Calculated properties

formula & symmetry & measured & method & result \\
\hline
AlSbBr$_6$ & Cm, #8 & - & r2SCAN+rVV10 & density 3.83 g/cm³; energy above competing phases 20 meV/atom; cohesive energy 2.85 eV/atom \\
CsAgClF$_2$ & I4/mcm, #140 & - & r²SCAN & density 4.68 g/cm³; energy above competing phases 62 meV/atom; cohesive energy 3.10 eV/atom; states at Fermi level 0.13 per eV per atom \\
Ti$_2$V$_3$C$_3$N$_2$ & I4/mmm, #139 & - & r²SCAN & density 5.66 g/cm³; energy above competing phases 59 meV/atom; cohesive energy 6.66 eV/atom; states at Fermi level 0.52 per eV per atom \\
Tl$_6$AsCl$_3$ & R-3c, #167 & - & r2SCAN+rVV10 & density 7.26 g/cm³; energy above competing phases 129 meV/atom; cohesive energy 2.72 eV/atom \\
Sr$_3$Zn$_5$Al & P-62m, #189 & - & r²SCAN & density 4.48 g/cm³; energy above competing phases 17 meV/atom; cohesive energy 2.06 eV/atom; states at Fermi level 0.57 per eV per atom \\
Mn$_2$AlTi$_3$O$_8$ & R-3m, #166 & - & r²SCAN & density 4.47 g/cm³; cohesive energy 6.17 eV/atom \\
HfCl$_2$ & Pnma, #62 & - & r2SCAN+rVV10 & density 6.33 g/cm³; energy above competing phases 69 meV/atom; cohesive energy 4.92 eV/atom \\
NiB & P213 & NiB (orthorhombic, Cmcm): density = 7.17 g/cm³ (theoretical density from lattice) & r²SCAN & density 7.25 g/cm³; cohesive energy 5.46 eV/atom; states at Fermi level 0.222 per eV per atom \\
ScTiSi$_2$ & P2$_1$/m, #11 & - & r²SCAN & density 3.79 g/cm³; energy above competing phases 53 meV/atom; cohesive energy 5.29 eV/atom; states at Fermi level 0.50 per eV per atom \\
Mn$_3$SnC & Pm-3m, #221 & - & r²SCAN & density 7.16 g/cm³; energy above competing phases -27 meV/atom; cohesive energy 4.21 eV/atom; states at Fermi level 0.77 per eV per atom \\
MnI$_2$ & P4$_2$/nmc, #137 & MnI2 (P-3m1): density = 5.01 g/cm³, cohesive energy = 2.64 eV per atom (heats of formation) & r2SCAN+rVV10 & density 4.50 g/cm³; energy above competing phases 44 meV/atom; cohesive energy 2.89 eV/atom \\
Bi2MnGaO6 & Cm & - & r2SCAN+rVV10 & density 8.28 g/cm³; cohesive energy 4.57 eV/atom \\